Calculated properties

Calculations on Br replacing S (Br_S) (site 2 of 3) in NbS3SeW in P3m1 (substitution level 1/12) with PBE+D3(BJ) yield a density of states within about 0.4 eV of the Fermi energy of 0.311 states/eV per atom.
With DFT (r2SCAN), we obtain for C2Hf3N3SiZr3 in Cm a density of states within about 0.4 eV of the Fermi energy of 0.258 states/eV per atom.
With SevenNet-0 (machine-learned potential), we obtain for Zn2AsBr in R3m an atomic volume of 27.2 Å³ per atom.
Calculations on the (100) surface of CdHgS2 in Pca21 (3.6 Å film) with DFT (r2SCAN) yield an electron affinity χ of 4.02 eV.
Calculations on a (001)-oriented Ag2Sc surface in I4/mmm (film 13.5 angstroms in thickness) with optB88-vdW yield an E_vac − EF of 4.34 eV.
With AM05, we obtain for face-centered cubic Ru a density of states within about 0.2 eV of the Fermi energy of 1.112 states/eV per atom and an avg. Fermi velocity vF of 6.599 10⁵ m/s.
With r²SCAN+D3(BJ), we obtain for Sn replacing Ti (Sn_Ti) (site 1 of 2) in N5Ti3Zr2 in R-3m (substitution level 1/12) a substitution energy of 6.65 eV.
Calculations on an ultrathin sheet of r-BN in R3m (number of layers: 2) with HSE06@PBE (remark: doubtful) yield an ionisation energy of 6.67 eV.
Calculations on Nb2Cr2CN in P21/m with DFT (r2SCAN) yield a unit-cell edge length a of 6.107 Å, a cell length b of 3.046 Å and a lattice constant c of 7.298 Å.
With DFT (PBE), we obtain for MoRb4Se4 in P-43m an enthalpy of formation of -0.82 eV atom⁻¹.
With DFT (r2SCAN), we obtain for a (001)-oriented CrMoSi2 surface in P2_1 (film 4.7 angstroms in thickness) a γ_surf of 2.21 J m⁻².
Calculations on a neutral Mg vacancy defect (v_Mg) (next to 4 Te) in Mg2SeTe4Zn3 in Cm (30-atom host supercell) with DFT (PBE) yield an average outward movement of the atoms coordinating the defect site of -0.265 Å and a maximum host-atom displacement Δr_max of 0.300 Å.
Calculations on CuPt-ordered AsGa2Sb in R3m with DFT (PBE) yield a density of states within about 0.4 eV of the Fermi energy of 0.048 states/eV per atom.
Calculations on a (111)-oriented L12 Fe3Pt surface (film 6.4 angstroms in thickness) with DFT (PBEsol) yield a nearest-neighbor distance averaged over all atoms of 2.574 Å, a z_max − z_min of the slab's atomic positions of 4.293 Å and a minimum nearest-neighbour distance of 2.557 Å.
With DFT (PBE), we obtain for a neutral Mg vacancy defect (v_Mg) (site 2 of 2) in GeMg2N4Si in I-4 (40-atom host supercell) a total magnetic moment per cell of 2 μB and a highest spin moment of any atom of 0.346 μB.
With DFT (LDA), we obtain for C6Ge2Si3Sn in P-62m (remark: doubtful: the cell and its end members may not have kept one structure) an energy of mixing ΔE_mix (reference states: GeSiC2 and SnSiC2, both in space group P-6m2) of -25.61 meV/atom.
With MACE-MPA-0 (machine-learned potential), we obtain for HfSe4Ti in P2_1/m an atomic volume of 22.2 Å³ per atom.
Calculations on MoS4Ta in Pm with optB88-vdW yield an atomic volume of 19.0 Å³ per atom.
With AM05, we obtain for O4SnV in I4_1md a net magnetic moment μ of 0.17 μ_B/atom.
With PET-OMat-S (machine-learned potential), we obtain for Cu2Ge2HfTi in I4mm a Voigt–Reuss–Hill shear modulus of 68.94 GPa, a Hill Young's modulus EH of 176.2 GPa, a second-order elastic constant C11 of 204.1 GPa, a second-order elastic constant C12 of 110.5 GPa, a second-order elastic constant C13 of 80.49 GPa and a second-order elastic constant C33 of 239.3 GPa.
With hybrid DFT (HSE06), we obtain for SSeSn in P3m1 a calculated Eg^dir of 1.791 eV.
Calculations on AgSn2 in I4/mmm with DFT (PBEsol) yield a calculated bandgap energy of 0.00 eV.
With DFT (LDA), we obtain for a (010)-oriented PdSi2Ti surface in P2_1/m (film 3.5 angstroms in thickness) a density of states within about 0.2 eV of the Fermi energy of 0.778 states/eV per atom.
Calculations on a neutral Mo vacancy in MoAlB MAB phase in Cmcm (30-atom cell, from the pure elements) with PET-OMAD-S (machine-learned potential) yield an E_form of 2.50 eV.